DFT results

We ran r2SCAN+rVV10 on adsorption structure of HfCl4 on bare, non-hydroxylated m-HfO2(-111) (non-dissociative adsorption, θ = 0.76 nm⁻²) (remark: partly dissociated, with a bond stretched by over 18%) and found that its shortest bond from adsorbate Cl to surface Hf is 2.73 Å, its shortest bond from adsorbate Hf to surface O is 1.99 Å and its largest change in Hf-Cl bond length on adsorption is 0.452 Å.